According to PBE, the (100) surface of InGaAlAs3 (space group Imm2) (4.1 Å film) (remark: doubtful: it includes the strain energy of another functional's geometry) has a surface energy of 0.48 J m⁻².

At the MACE-MPA-0 (machine-learned potential) level, a (10-10) slab of TiVC2 (space group No. 166) (slab thickness = 5.2 Å) shows a surface energy of 3.49 J m⁻².